When the gas-phase reaction [Cd(NMe2)2]2 → 2 Cd(NMe2)2 is calculated with a collision-limit estimate on r2SCAN-D4//PBE0-D3(BJ) (remark: not checked against measurements), the log10 k∞ (s⁻¹), upper bound, 200 °C is 5.2, the log10 k∞ (s⁻¹), upper bound, 300 °C is 7.7 and the log10 k∞ (s⁻¹), upper bound, 400 °C is 9.4.

We ran a collision-limit estimate on PBE0-D3(BJ) on the gas-phase reaction BMe2(NH2) → BMe(NH2) + Me (remark: not checked against measurements) and found that its log10 k∞ (s⁻¹), upper bound, 200 °C is -27.8, its log10 k∞ (s⁻¹), upper bound, 300 °C is -19.6 and its log10 k∞ (s⁻¹), upper bound, 400 °C is -13.9.

We ran a collision-limit estimate on PBE0-D3(BJ) on the gas-phase reaction [LiEt]2 → 2 LiEt (remark: not checked against measurements) and found that its log10 k∞ (s⁻¹), upper bound, 200 °C is -3.9, its log10 k∞ (s⁻¹), upper bound, 300 °C is 0.0 and its log10 k∞ (s⁻¹), upper bound, 400 °C is 2.7.

We ran a collision-limit estimate on CCSD(T)//PBE0-D3(BJ) on the gas-phase reaction [CdBr2]2 → 2 CdBr2 (remark: not checked against measurements) and found that its log10 k∞ (s⁻¹), upper bound, 200 °C is 6.7, its log10 k∞ (s⁻¹), upper bound, 300 °C is 8.4 and its log10 k∞ (s⁻¹), upper bound, 400 °C is 9.6.

When the gas-phase reaction S(OiPr)2 → S(OiPr) + OiPr is calculated with a collision-limit estimate on CCSD(T)//PBE0-D3(BJ) (remark: not checked against measurements), the log10 k∞ (s⁻¹), upper bound, 200 °C is -9.8, the log10 k∞ (s⁻¹), upper bound, 300 °C is -4.5 and the log10 k∞ (s⁻¹), upper bound, 400 °C is -0.8.

We ran a collision-limit estimate on r2SCAN-D4//PBE0-D3(BJ) on the gas-phase reaction CoCl2(SMe2) → CoCl2 + Me2S (remark: not checked against measurements) and found that its log10 k∞ (s⁻¹), upper bound, 200 °C is 5.5, its log10 k∞ (s⁻¹), upper bound, 300 °C is 7.4 and its log10 k∞ (s⁻¹), upper bound, 400 °C is 8.8.

We ran a collision-limit estimate on PBE0-D3(BJ) on the gas-phase reaction GaBr3(NCMe) → GaBr3 + MeCN (NCMe: acetonitrile) (remark: not checked against measurements) and found that its log10 k∞ (s⁻¹), upper bound, 200 °C is 8.8, its log10 k∞ (s⁻¹), upper bound, 300 °C is 10.3 and its log10 k∞ (s⁻¹), upper bound, 400 °C is 11.4.

When the gas-phase reaction Zn(acnac)2 → Zn(acnac) + acnac (acnac: 4-methylamino-3-penten-2-onato) is calculated with a collision-limit estimate on CCSD(T)//PBE0-D3(BJ) (remark: not checked against measurements), the log10 k∞ (s⁻¹), upper bound, 200 °C is -26.1, the log10 k∞ (s⁻¹), upper bound, 300 °C is -17.8 and the log10 k∞ (s⁻¹), upper bound, 400 °C is -12.1.

We ran a collision-limit estimate on ωB97M(2)//PBE0-D3(BJ) on the gas-phase reaction HfCl4 → HfCl3 + Cl (remark: not checked against measurements) and found that its log10 k∞ (s⁻¹), upper bound, 200 °C is -38.1, its log10 k∞ (s⁻¹), upper bound, 300 °C is -28.5 and its log10 k∞ (s⁻¹), upper bound, 400 °C is -21.7.

We ran a collision-limit estimate on PBE0-D3(BJ) on the gas-phase reaction Pb(NH2)2 → Pb(NH2) + NH2 (remark: not checked against measurements) and found that its log10 k∞ (s⁻¹), upper bound, 200 °C is -9.9, its log10 k∞ (s⁻¹), upper bound, 300 °C is -5.2 and its log10 k∞ (s⁻¹), upper bound, 400 °C is -1.9.

When the gas-phase reaction [Sn(OEt)4]2 → 2 Sn(OEt)4 is calculated with a collision-limit estimate on ωB97M-V//PBE0-D3(BJ) (remark: not checked against measurements), the log10 k∞ (s⁻¹), upper bound, 200 °C is 4.2, the log10 k∞ (s⁻¹), upper bound, 300 °C is 7.1 and the log10 k∞ (s⁻¹), upper bound, 400 °C is 9.1.

We ran a collision-limit estimate on ωB97M(2)//PBE0-D3(BJ) on the gas-phase reaction MnCp(C2Me2)(CO)2 → MnCp(CO)2 + butyne (C2Me2: 2-butyne, butyne: 2-butyne) (remark: not checked against measurements; far from the other functionals; a ground state's spin is unsure) and found that its log10 k∞ (s⁻¹), upper bound, 200 °C is -4.7, its log10 k∞ (s⁻¹), upper bound, 300 °C is -0.4 and its log10 k∞ (s⁻¹), upper bound, 400 °C is 2.6.

When the gas-phase reaction Co(CO)2(NO)(N2) → Co(CO)2(NO) + N2 is calculated with a collision-limit estimate on ωB97M(2)//PBE0-D3(BJ) (remark: not checked against measurements; the functionals disagree widely), the log10 k∞ (s⁻¹), upper bound, 200 °C is 4.7, the log10 k∞ (s⁻¹), upper bound, 300 °C is 6.9 and the log10 k∞ (s⁻¹), upper bound, 400 °C is 8.5.

We ran a collision-limit estimate on ωB97M-V//PBE0-D3(BJ) on the gas-phase reaction Te(nPr)2 → Te(nPr) + nPr (remark: not checked against measurements) and found that its log10 k∞ (s⁻¹), upper bound, 200 °C is -3.3, its log10 k∞ (s⁻¹), upper bound, 300 °C is 0.9 and its log10 k∞ (s⁻¹), upper bound, 400 °C is 3.8.

We ran a collision-limit estimate on PBE0-D3(BJ) on the gas-phase reaction RuCp(SiH3)(CO)2 → RuCp(SiH3)(CO) + CO (remark: not checked against measurements) and found that its log10 k∞ (s⁻¹), upper bound, 200 °C is -4.2, its log10 k∞ (s⁻¹), upper bound, 300 °C is -0.3 and its log10 k∞ (s⁻¹), upper bound, 400 °C is 2.5.

When the gas-phase reaction P(nPr)Cl2 → PCl2 + nPr is calculated with a collision-limit estimate on r2SCAN-D4//PBE0-D3(BJ) (remark: not checked against measurements), the log10 k∞ (s⁻¹), upper bound, 200 °C is -8.6, the log10 k∞ (s⁻¹), upper bound, 300 °C is -3.7 and the log10 k∞ (s⁻¹), upper bound, 400 °C is -0.2.

We ran a collision-limit estimate on r2SCAN-D4//PBE0-D3(BJ) on the gas-phase reaction Ni(CO)3(CNMe) → Ni(CO)3 + CNMe (CNMe: methyl isocyanide) (remark: not checked against measurements) and found that its log10 k∞ (s⁻¹), upper bound, 200 °C is 0.9, its log10 k∞ (s⁻¹), upper bound, 300 °C is 3.8 and its log10 k∞ (s⁻¹), upper bound, 400 °C is 5.8.

We ran a collision-limit estimate on ωB97M-V//PBE0-D3(BJ) on the gas-phase reaction Sn(iPrCp)2 → Sn(iPrCp) + iPrCp (remark: not checked against measurements) and found that its log10 k∞ (s⁻¹), upper bound, 200 °C is -7.9, its log10 k∞ (s⁻¹), upper bound, 300 °C is -2.8 and its log10 k∞ (s⁻¹), upper bound, 400 °C is 0.8.

When the gas-phase reaction PMe2(SH) → PMe2 + SH is calculated with a collision-limit estimate on PBE0-D3(BJ) (remark: not checked against measurements), the log10 k∞ (s⁻¹), upper bound, 200 °C is -14.2, the log10 k∞ (s⁻¹), upper bound, 300 °C is -8.6 and the log10 k∞ (s⁻¹), upper bound, 400 °C is -4.7.

We ran a collision-limit estimate on PBE0-D3(BJ) on the gas-phase reaction Zr(CH2Ph)Cl3 → ZrCl3 + CH2Ph (remark: not checked against measurements) and found that its log10 k∞ (s⁻¹), upper bound, 200 °C is -9.1, its log10 k∞ (s⁻¹), upper bound, 300 °C is -4.1 and its log10 k∞ (s⁻¹), upper bound, 400 °C is -0.7.

We ran a collision-limit estimate on ωB97M-V//PBE0-D3(BJ) on the gas-phase reaction Al(SH)3 → Al(SH)2 + SH (remark: not checked against measurements) and found that its log10 k∞ (s⁻¹), upper bound, 200 °C is -25.6, its log10 k∞ (s⁻¹), upper bound, 300 °C is -18.0 and its log10 k∞ (s⁻¹), upper bound, 400 °C is -12.7.

When the gas-phase reaction SiF3(NH2) → SiF3 + NH2 is calculated with a collision-limit estimate on CCSD(T)//PBE0-D3(BJ) (remark: not checked against measurements), the log10 k∞ (s⁻¹), upper bound, 200 °C is -36.9, the log10 k∞ (s⁻¹), upper bound, 300 °C is -27.4 and the log10 k∞ (s⁻¹), upper bound, 400 °C is -20.7.

We ran a collision-limit estimate on ωB97M(2)//PBE0-D3(BJ) on the gas-phase reaction GeMe2(NH2)2 → GeMe2(NH2) + NH2 (remark: not checked against measurements) and found that its log10 k∞ (s⁻¹), upper bound, 200 °C is -22.4, its log10 k∞ (s⁻¹), upper bound, 300 °C is -15.2 and its log10 k∞ (s⁻¹), upper bound, 400 °C is -10.2.

When the gas-phase reaction Ti(tBu)(NMe2)3 → Ti(NMe2)3 + tBu is calculated with a collision-limit estimate on ωB97M(2)//PBE0-D3(BJ) (remark: not checked against measurements), the log10 k∞ (s⁻¹), upper bound, 200 °C is -5.5, the log10 k∞ (s⁻¹), upper bound, 300 °C is -1.0 and the log10 k∞ (s⁻¹), upper bound, 400 °C is 2.1.